compound, case, theory, remark, result
the aqueous equilibrium [NbO(OH)3(H2O)2] + HF ⇌ [NbOF(OH)2(H2O)2] + H2O, -, r²SCAN-D4/SMD//B3LYP-D4 with 12 explicit outer waters, "not checked against measurements, and ωB97M-V/SMD's mean absolute error on binding constants is 1.8 log units", log10 equilibrium constant (25 °C) 6.3
reaction Ta(CH3O)5(g) + 4 SiH3Cl(g) → TaSi2(s) + 2 SiCl2(g) + 5 CO(g) + 27/2 H2(g), -, optB88-vdW//rev-vdW-DF2, "this method missed its lab check, putting depositions too far uphill", "electronic contribution to the reaction energy 12.94 eV; free energy change of the reaction at 200 °C, 1 bar of each gas 1.49 eV; free energy change of the reaction at 300 °C, 1 bar of each gas -0.44 eV; free energy change of the reaction at 400 °C, 1 bar of each gas -2.40 eV"
amorphous InGaZnO4 (cooled at 3 K/ps), "Ga atom (bonded to 4 O; to 5 O without the defect; 3.85 Å from the defect) at an O vacancy (charge +2; the missing O was bonded to 1 In and 2 Ga; nearest metals Ga at 2.2 Å, In at 2.5 Å, Ga at 2.7 Å, Ga at 3.2 Å and In at 3.7 Å)", HSE06 on r²SCAN geometries, such values missed their lab check; a learned potential made the glass; includes a lasting rearrangement of the glass, gallium-71 quadrupolar coupling C_Q -16.3 MHz
N(CH3)2* → CH3NCH2* + H* on N/Ti-terminated TiN(100), -, RPBE//rev-vdW-DF2, not checked against measurements, reaction energy with each species adsorbed separately 1.11 eV
amorphous In-Zn-O with In:Zn = 1:3, "Zn atom (bonded to 4 O at 1.94 to 2.08 Å) (the lower in coupling of 2 such), melt-quench model no. 4, without defects", r2SCAN, such values missed their lab check; a learned potential made the glass, C_Q (e²qQ/h) of ⁶⁷Zn 19.8 MHz; quadrupole asymmetry parameter η 0.45
"GaF3(01-12), fivefold site", "reaction Ga(acac)* + 2 F* → Ga vacancy + GaF2(acac)(g) at a top Ga atom (originally bonded to 5 F), periodic surface cell, 2.01 nm² in area", rev-vdW-DF2//r²SCAN+rVV10, not checked against measurements, energy to desorb the etch product 3.83 eV
HfF4(100) with one added HfF4 unit, "reaction Hf(acac)4* → Hf(acac)4(g) at the added Hf atom (originally bonded to 6 F), 1.52 nm² cell", RPBE//r²SCAN+rVV10, not checked against measurements; a state may be metastable; crowded by its periodic images, energy to desorb the etch product -0.62 eV
OH-terminated amorphous SiO2 (4.1 OH nm⁻²), "reaction [C4H12NSi]* + Ru(C6H6)(chd) → [C4H12NSi]Ru(C6H6)* + chd (Ru(C6H6)(chd) = (benzene)(1,3-cyclohexadiene)ruthenium) at a full inhibitor layer of bis(dimethylamino)dimethylsilane (bound by SiMe2(NMe2)2 + H* → SiC4H12N* + C2H7N; 2.1 per nm²), 1.45 nm² of surface per supercell", rev-vdW-DF2//r²SCAN+rVV10, not checked against measurements; one patch of a glass that a learned potential made; the separated products may be too high; the slab has a lower form, net reaction energy with reactants and products at infinite separation 2.56 eV
transition state in the aqueous cleavage of the Ge-H bond of Ge(SiH3)2(OH)-H (a cluster model of SiGe) by HF2⁻, "3 further explicit waters, etchant at 1 mol/L, direct path with no adduct; at this point: Ge-F forms, Ge-H breaks and H transfer", B3LYP-D4/C-PCM, -, internuclear distance of the scissile Ge–H bond to the leaving group 1.896 Å; magnitude of the imaginary frequency ν‡ 128 cm⁻¹; length of the forming Ge–F bond 1.967 Å; entering group–reaction centre–leaving group angle 177 degrees
"vacancy-compensated Mg-doped Pca2₁ Hf0.5Zr0.5O2, Mg on 3.12% of cation sites and vacancies on 1.56% of O sites", "(001) thin film under -2% epitaxial strain, equal biaxial, one Zr16Hf15MgO63 SQS supercell, single-domain, Cartesian 1 along the longest lattice vector of the polar cell, 3 along +P with fluorite as the zero of polarization", r2SCAN, not checked against measurements; functionals disagree widely, "clamped-film piezoelectric coefficient d33,f along the film normal -1.13 pm/V"
3C-SiC (F-43m) with Ga on 6.25% of the Si sites (3.0×10²¹ cm⁻³), "periodic array of neutral dopants, at the undoped r2SCAN lattice, no spin-orbit coupling", LAK on r²SCAN geometries, not checked against measurements, doping-induced shift of the lowest sublevel of the split valence band edge -0.733 eV; spectral weight of the lowest VBM-derived level 11 %; energy of the second-lowest VBM-derived level in the doped crystal relative to the undoped VBM 0.213 eV; spectral weight of the second-lowest sublevel of the split valence band edge 86 %
OH-terminated amorphous TiO2 (4.1 OH nm⁻²), "reaction O-H* + MoO2Cl2 → O-MoO2Cl* + HCl at a full inhibitor layer of butylphosphonic acid (bound by BuPO3H2 + OH* → PC4H10O3* + H2O; 3.4 per nm²), 1.46 nm² of surface per supercell", r²SCAN+rVV10, not checked against measurements; a higher saddle may lie on the way; an unconfirmed saddle; one patch of a glass that a learned potential made, "energy of the transition state with respect to the separated reactants 2.23 eV; surface reaction barrier starting from the adsorbed state 2.94 eV; change in transition-state energy on inhibition, inhibited minus uninhibited, most favourable site on each surface 3.10 eV"
Si(111) with an overlayer of SiO2, "O atom (bonded to 2 Si at 1.61 to 1.64 Å with an angle of 151°; 4.1 Å from the defect's centre; 0.9 Å into the amorphous SiO2 from the interface) at a Si dangling bond (backed by three Si, a centre of the Pb family) (charge +1; 1.2 Å into the Si from the interface) in a stack", r²SCAN ΔSCF on HSE06 geometries, atoms' shifts narrowly missed their lab check; one small model of the interface; a final state kept from drawing electrons into an empty level, ΔEB(O 1s) referenced to the average line position inside the a-SiO2 layer without the defect -0.62 eV
gaseous HfOF2, name: difluorooxohafnium, binary-encounter-Bethe (BEB) theory on Hartree-Fock orbitals with an ωB97M-V threshold, not checked against measurements; Hartree-Fock's electronic state may differ from DFT's, total cross section for ionization by electron impact at 12 eV 0.155 Å²; total cross section for ionization by electron impact at 15 eV 0.722 Å²; total cross section for ionization by electron impact at 20 eV 1.90 Å²; total cross section for ionization by electron impact at 30 eV 4.05 Å²; total cross section for ionization by electron impact at 50 eV 6.13 Å²; total cross section for ionization by electron impact at 70 eV 7.00 Å²
clean β-Ga2O3(010) surface, "F atom (in C5HF6O2; bonded to C; F-C 1.35 Å; one of 3 alike) of reacted hexafluoroacetylacetone (enol) (split into C5HF6O2 (on Ga and O) and H (on O)), θ = 0.73 nm⁻²", PBEsol ΔSCF on r²SCAN+rVV10 geometries, "its lab check passed, but had no case like this; the surface is metastable, as it has a lower form; other products may be lower", "F 1s core ionization energy (relative to the vacuum level of the surface with no adsorbate, calibrated using one experimental peak) 693.26 eV"
H-covered Si(001)-2×1, "reaction SnCl4(g) + H* → SnCl3* + HCl(g) (exchange with a surface group; the two bonds swap partners) at a surface Ge atom next to Ge, 2.36 nm² cell", r²SCAN+rVV10, not checked against measurements, adsorption energy before reaction (negative if bound) -0.37 eV
GaAs (F-43m) with Cd replacing 3.7% of the Ga atoms (8.1×10²⁰ cm⁻³), "periodic dopants in charge state q = 0, undoped lattice parameters from r2SCAN, w/o SOC", TASK on r²SCAN geometries, not checked against measurements, free-hole density normalized to the dopant density (p/N_dop) 1
reaction NH3* + O* → NH2* + OH* on RuAl(100), -, non-spin-polarized r²SCAN+rVV10//rev-vdW-DF2 in VASP, the same calculation in rev-vdW-DF2 missed its lab check; these minima needn't be the lowest, forward barrier height from the neighbouring reactant-side minimum to the transition state 0.187 eV; barrier of the reverse reaction from the nearest minimum on the product side of the transition state 0.097 eV
gas-phase dissociative electron attachment e⁻ + TaMeCl → TaMe⁻ + Cl, -, ωB97M-V//ωB97X-D3(BJ), not checked against measurements; a ground state's spin is unsure, thermodynamic threshold energy at 0 K 4.20 eV
SiH3N(C(CH3)(NCH(CH3)2))(CH(CH3)2)* → SiH2N(C(CH3)(NCH(CH3)2))(CH(CH3)2)* + H* on the Co/Si-terminated CoSi(100) surface, -, rev-vdW-DF2, not checked against measurements, reaction energy with each species adsorbed separately -0.16 eV
reaction Ti(N(CH3)2)3(Cp)* → Ti(cyclo[CCHCHCHCH])(N(CH3)2)3* + H* on Al-terminated Al3Ti(110), -, harmonic transition-state theory on RPBE//rev-vdW-DF2, -, "log10 kb (s⁻¹ per site, unit coverages) at 300 °C 1.7; log10 of the reactive sticking probability at 300 °C -27.6"
unsupported (001) nanosheet comprising 6 cationic layers of orthorhombic Pca21-HfO2, "P along [001], double-sided H2O adsorption (2 per face) with 1 H⁺ removed at P+ and re-adsorbed at P−, all per 26 Å² cell", LDA on r²SCAN+rVV10 geometries, not checked against measurements, "surface energy (mean of both faces, relative to the crystal and free H2O at 0 K) -0.6 J/m2; energy measured from the monoclinic (P21/c) bulk and a reservoir of free H2O at 0 K -122.0 meV per cation; energy of the parent bulk crystal relative to the bulk monoclinic (P21/c) phase 48.6 meV per cation"
amorphous Si3N4 surface with 4.3 NH2 nm⁻² and 4.3 NH nm⁻², "reaction N-H* + Ru(EtCp)2 → N-Ru(EtCp)* + EtCpH (Ru(EtCp)2 = bis(ethylcyclopentadienyl)ruthenium) at a full inhibitor layer of HCOOH (bound by HCOOH + NH2* → CHO2* + NH3; 4.3 per nm²), less one molecule per cell,, 1.16 nm² of surface per supercell", r²SCAN+rVV10, not checked against measurements; its edge-sharing tetrahedra may be unusually reactive; one patch of a glass that a learned potential made; the slab has a lower form, "final-state energy with products adsorbed, relative to reactants at infinite separation 0.85 eV"
dissociative ionization of gas-phase LuH2 by electron impact to give LuH⁺ + H + 2e⁻, -, B2GP-PLYP-D3(BJ)//ωB97X-D3(BJ), not checked against measurements, thermodynamic threshold energy at 0 K 8.76 eV